fluorinated monoclinic HfO2(-111) surface (18.3 F/nm²), surface Hf atom (bonded to 4 F and 4 O; 2.2 Å below the adsorbate-free surface's top heavy atom) beside intact adsorbed W(CO)6, 0.76 nm⁻² coverage by HSE06 ΔSCF on r2SCAN+rVV10 geometries (remark: its lab check passed, but had no case like this; the surface is metastable, as it has a lower form; a bond of the surface opens; less sure, as electrons probably drifted into a level that the hole pulls down; less sure for a transition metal in a compound) -> Hf 4f7/2 core-level shift with respect to the substrate line 0.99 eV